First-principles data

| Compound | Case | Functional | Remark | Phonon frequency at the scattering resonance [THz] |
|---|---|---|---|---|
| 4H-silicon carbide | O_C, 4H stacking, hexagonal C position, uncharged defect, O relaxed off-centre | HSE06 (partly with r2SCAN force constants) + T-matrix | not checked against measurements; from a small supercell, whose images affect the defect strongly | 4.1 |